First-principles data

According to r²SCAN+rVV10, P42/mnm GeO2 (101) deposited on I41/a SrAu2O4 (110) has a work of separation of 2.06 J/m^2, a shortest interatomic distance across the interface of 1.82 Å and an interfacial dipole energy of 1.72 eV.
According to r²SCAN+rVV10, Fm-3m Na2Se (110) deposited on Pnna GeAsSe (001) has a work of separation of 0.251 J/m^2, a shortest interatomic distance across the interface of 3.03 Å and an interfacial dipole energy of -0.252 eV.